Computed values

## zinc-blende manganese mononitride [#216]
r2SCAN results
V/N: 9.5 Å^3/atom